crystal; space group; method; result
LaAu4; I4/mmm; DFT-r2SCAN; E_form -0.63 eV atom⁻¹
Y5IrTe4; I4/mmm; r2SCAN+rVV10; "reflectivity for light of wavelength 450 nm 33 %; reflectivity for light of wavelength 550 nm 29 %; reflectivity for light of wavelength 633 nm 22 %; reflectivity for light of wavelength 650 nm 21 %"
RbScSe4; P4/nbm; r2SCAN+rVV10; "Rb 4p orbital occupancy per atom 6.0; centroid of the occupied Rb 4p PDOS (E_VBM = 0) -11.84 eV; Sc 3d orbital occupancy per atom 1.7; centroid of the occupied Sc 3d PDOS (E_VBM = 0) -3.09 eV; Se 4p orbital occupancy per atom 4.5; centroid of the occupied Se 4p PDOS (E_VBM = 0) -3.55 eV"
BaCaAg2; P4/mmm; DFT-r2SCAN; "plasma energy ħω_p 4.35 eV; Fermi velocity vF (rms) 5.49 ×10⁵ m/s; ρλ 15.4 ×10⁻¹⁶ Ω m²; ωp,min 4.27 eV; max. plasma freq. 4.48 eV; resistivity × MFP along the best axis 15.2 ×10⁻¹⁶ Ω m²"
La3Rh9Sn3Si2; P-62m; DFT-r2SCAN; "Sn 5s orbital occupancy per atom 1.3; centre of gravity of the occupied Sn 5s states with respect to the Fermi energy -8.38 eV; Sn 5p orbital occupancy per atom 2.6; centre of gravity of the occupied Sn 5p states with respect to the Fermi energy -3.62 eV; Si 3p orbital occupancy per atom 2.6; centre of gravity of the occupied Si 3p states with respect to the Fermi energy -4.34 eV"
Mg6RhPd; I4/mmm; DFT-r2SCAN; "ε2^inter(0.5 eV) 84; ε2^inter(0.75 eV) 48; ε2^inter(1 eV) 35; ε2^inter(1.25 eV) 31; ε2^inter(1.5 eV) 19; ε2^inter(2 eV) 14"
Fr3Ca2H7; I4/mmm; DFT-HSE06; "calculated direct gap Eg^dir 3.75 eV; calculated electronic band gap Eg with SOC included 3.70 eV; calculated minimum vertical band gap in the presence of SOC 3.70 eV"
Ca3Ni2Si7; Cmmm; DFT-r2SCAN; "reflectivity for light of wavelength 450 nm 53 %; reflectivity for light of wavelength 550 nm 49 %; reflectivity for light of wavelength 633 nm 56 %; reflectivity for light of wavelength 650 nm 57 %"
Y4As2PSe; P2/m; DFT-r2SCAN; "ε2^inter(0.5 eV) 2.4; ε2^inter(0.75 eV) 0.53; ε2^inter(1 eV) 0.24; ε2^inter(1.25 eV) 0.17; ε2^inter(1.5 eV) 0.72; ε2^inter(2 eV) 4.8"
MnRu; Pm-3m; DFT-r2SCAN; "mean Bader basin volume V_Bader of Mn 10.1 Å³; mean Bader basin volume V_Bader of Ru 16.8 Å³"
Hf2Fe5GaB2; Pbam; DFT-r2SCAN; volume 11.8 A^3/atom
CaAu2In2; Pnma; DFT-r2SCAN; electronic density of states at the Fermi level N(EF) 0.36 per eV per atom
MnRh3; Pmmn; DFT-r2SCAN; "average partial charge on manganese by Bader partitioning 0.88 e; average partial charge on rhodium by Bader partitioning -0.29 e"
Fe3Co4Ir; P4/mmm; DFT-r2SCAN; "total DOS at the Fermi energy calculated with SOC 0.63 per eV per atom; E_coh (SOC) 4.98 eV atom⁻¹"
Na5Cm4Si4O16F; I-4; DFT-r2SCAN; E_form -3.08 eV atom⁻¹
Tl(BF4)F; P-1; DFT-r2SCAN; "E_hull 24 meV/atom; cohesive energy per atom 4.43 eV atom⁻¹; ρ 4.78 g/cm^3; ΔHf (incl. SOC) -2.595 eV atom⁻¹"